Compound; Space group; Case; Functional; Remark; (+4/+3) thermodynamic transition level above the valence band edge [eV]; (+4/+3) thermodynamic transition level below the conduction band edge [eV]; (+3/+2) thermodynamic transition level above the valence band edge [eV]; (+3/+2) thermodynamic transition level below the conduction band edge [eV]; (+2/+1) thermodynamic transition level above the valence band edge [eV]; (+2/+1) thermodynamic transition level below the conduction band edge [eV]
Li4Ta3NbO12; R3; Co on Li's site, site 3a at 0 0 0.75; r²SCAN with HSE06 band edges; further charges may be stable; 0.75; 4.44; 1.39; 3.80; 2.49; 2.70